First-principles data

| compound | space group | case | theory | result |
|---|---|---|---|---|
| Cd0.886Mg0.114Se | P63mc | substitutionally disordered alloy | r2SCAN+rVV10 | average Cd–Se nearest-neighbor distance 2.64 Å; average Mg–Se nearest-neighbor distance 2.57 Å |
| Ca2Ru0.5Sb1.5O7 | Fd-3m | substitutionally disordered alloy | r2SCAN meta-GGA | average Ru–O nearest-neighbor distance 1.95 Å; average Sb–O nearest-neighbor distance 1.98 Å |